We ran PET-OMat-S (machine-learned potential) on InPS3Se (No. 1) and found that its heat of formation is -0.36 eV atom⁻¹.
When Mg2P2O7 (P21/c) is calculated with MS1 (remark: doubtful: it includes the strain energy of another functional's geometry), the heat of formation is -2.68 eV atom⁻¹.